First-principles data

Q: What does GGA-PBE give for a (101)-oriented slab of TlNi2S2 (≈7-Å-thick layer)?
A: The density of states within about 0.2 eV of the Fermi energy is 0.921 states/eV per atom.

Q: What does GGA-PBEsol give for the (100) surface of IrRuO4 [P-421m] (6.7 Å thick film)?
A: The density of states within about 0.2 eV of the Fermi energy is 0.794 states/eV per atom.